SevenNet-0 (machine-learned potential) run on Sc3C2 (R-3m, rhombohedral) finished: bulk modulus = 59 GPa
DFT-PBEsol run on ZnSr5O6 (C2/m, monoclinic) finished: bulk modulus = 85 GPa
DFT-PBEsol run on ordered Mg0.75Cd0.25Te0.75S0.25 (R3m, rhombohedral) finished: bulk modulus = 41 GPa
MACE-MPA-0 (machine-learned potential) run on InPdAu (C2/m, monoclinic) finished: bulk modulus = 107 GPa
PET-MAD-S 1.6 (machine-learned potential) run on SnRhZrLi (F-43m, cubic) finished: bulk modulus = 119 GPa
DFT (r2SCAN) run on MoVZr2 (R-3m, rhombohedral) finished: bulk modulus = 131 GPa
MACE-MPA-0 (machine-learned potential) run on TaCuO3 (R-3, rhombohedral) (remark: doubtful: the cell is unstable against strain in DFT) finished: bulk modulus = 95 GPa
MACE-MPA-0 (machine-learned potential) run on BaRh (P63/mmc) finished: bulk modulus = 41 GPa